[SevenNet-l3i5 (machine-learned potential)] D03 Fe3Si, (110) surface plane, 4.0 Å thick film: E_surf = 1.81 J/m^2
[r²SCAN] Nb2MoSi6 in C222, (001) surface, 13.1 Å film: E_surf = 2.24 J/m^2
[GGA-PBE] C54-TiSi2, (100) surface plane, 6.0 Å thick film: E_surf = 2.11 J/m^2
[SevenNet-0 (machine-learned potential)] SnGe in Fmmm, (100) surface, 11.0 Å film: E_surf = 0.23 J/m^2
[GGA-PBEsol] wolframite-type ScTaO4 in P2/c, (001) surface plane, 10.3 Å thick film (remark: doubtful: it includes the strain energy of another functional's geometry): E_surf = 1.42 J/m^2
[r²SCAN] Pd7Se2 in P2_1/c, (010) surface plane, 10.7 Å thick film (remark: doubtful: it includes the strain energy of another functional's geometry): E_surf = 1.11 J/m^2
[r²SCAN] GeSc2Te4 in I-4m2, (100) surface plane, 14.6 Å thick film (remark: doubtful: it includes the strain energy of another functional's geometry): E_surf = 0.28 J/m^2
[SevenNet-l3i5 (machine-learned potential)] Mo3TlTe3 in P63/m, (0001) surface, 4.6 Å film: E_surf = 0.61 J/m^2
[GGA-PBE] rutile TiO2 in P42/mnm, (001) surface, 8.8 Å film (remark: doubtful: it includes the strain energy of another functional's geometry): E_surf = 1.03 J/m^2; vs observed: TiO2 (rutile, P42/mnm): mean surface energy = 2.2 J/m² (anhydrous surface)
[SevenNet-l3i5 (machine-learned potential)] TiNbO4 in Cmmm, (010) surface plane, 13.7 Å thick film: E_surf = 0.51 J/m^2
[DFT-LDA] monoclinic Cu2SnS3, (010) surface plane, 5.7 Å thick film (remark: doubtful: it includes the strain energy of another functional's geometry): E_surf = 0.63 J/m^2
[GGA-PBE] wurtzite InSb, (11-20) surface plane, 6.8 Å thick film (remark: doubtful: it includes the strain energy of another functional's geometry): E_surf = 0.30 J/m^2
[MEAM (force field)] Co in Fm-3m, (110) surface, 16.2 Å film: E_surf = 2.09 J/m^2; vs observed: Co (Fm-3m): mean surface energy = 2.282 J/m² (high temperature, near melting point)
[GGA-PBEsol] CdIn3 in P6_3/mmc, (0001) surface plane, 8.1 Å thick film: E_surf = 0.42 J/m^2
[GGA-PBE] VGeO4 in Cmmm, (010) surface, 12.9 Å film: E_surf = 0.33 J/m^2
[PET-MAD-S 1.6 (machine-learned potential)] TiNbSi4 in F222, (110) surface plane, 4.1 Å thick film: E_surf = 2.01 J/m^2
[GGA-PBEsol] B3 AlP, (110) surface plane, 3.9 Å thick film (remark: doubtful: it includes the strain energy of another functional's geometry): E_surf = 0.80 J/m^2
[PET-OMat-S (machine-learned potential)] ScCu2PS2 in I4/mmm, (100) surface plane, 3.7 Å thick film: E_surf = 0.58 J/m^2
[r²SCAN] zinc-blende ZnSe, (110) surface plane, 6.0 Å thick film: E_surf = 0.46 J/m^2; vs observed: surface energy = 0.6 J/m² ((110) face, fracture energy, fracture experiments)
[GGA-PBEsol] TiCrN2 in P4/mmm, (110) surface plane, 8.3 Å thick film: E_surf = 1.40 J/m^2
[r²SCAN] rock-salt TiN, (001) surface plane, 10.6 Å thick film (remark: doubtful: it includes the strain energy of another functional's geometry): E_surf = 1.49 J/m^2
[MACE-MPA-0 (machine-learned potential)] MgZn2O3 in Immm, (001) surface plane, 18.0 Å thick film: E_surf = 1.39 J/m^2
[PET-OMat-S (machine-learned potential)] Bi2Se3 in Pnma, (010) surface, 4.1 Å film: E_surf = 0.17 J/m^2
[EAM (force field)] Fe in Fm-3m, (110) surface, 3.6 Å film: E_surf = 2.38 J/m^2; vs observed: Fe (bcc, Im-3m): mean surface energy = 2.1 J/m²
[PBEsol+D3(BJ)] HgZnF4 in Cmmm, (100) surface plane, 10.5 Å thick film: E_surf = 0.69 J/m^2
[PET-OMat-S (machine-learned potential)] w-BN, (11-20) surface plane, 3.8 Å thick film: E_surf = 2.53 J/m^2
[MACE-MPA-0 (machine-learned potential)] SrMn2P2 in P-3m1, (11-20) surface plane, 7.5 Å thick film: E_surf = 1.03 J/m^2
[GGA-PBEsol] ZrTiN2 in P4/mmm, (110) surface plane, 8.9 Å thick film (remark: doubtful: it includes the strain energy of another functional's geometry): E_surf = 1.50 J/m^2
[GGA-PBE] YInN2 in R-3m, (11-20) surface plane, 6.9 Å thick film: E_surf = 1.68 J/m^2
[DFT-LDA] NbNi3 in Pmmn, (100) surface, 4.2 Å film (remark: doubtful: it includes the strain energy of another functional's geometry): E_surf = 2.62 J/m^2
[r²SCAN+rVV10] ferroelectric orthorhombic HfO2, (100) surface plane, 7.8 Å thick film (remark: doubtful: it includes the strain energy of another functional's geometry): E_surf = 1.80 J/m^2
[GGA-PBEsol] C54 TiGe2 in Fddd, (001) surface, 4.4 Å film: E_surf = 1.57 J/m^2